DFT results

## CH adsorbed on N-terminated ε-TaN(10-11)
rev-vdW-DF2 results
d(C_ads–Ta_surf), shortest: 2.17 Å
d_C–H of the adsorbed species: 1.10 Å